According to r2SCAN, YPtAg (space group P-1) has an average Y Bader charge of 1.75 e, an average Pt Bader charge of -1.42 e and an average Ag Bader charge of -0.34 e.

At the r2SCAN level, Li2Ca2Si2O7 (space group P6_122) shows an average Li Bader charge of 0.89 e, an average Ca Bader charge of 1.62 e, an average Si Bader charge of 3.30 e and an average O Bader charge of -1.66 e.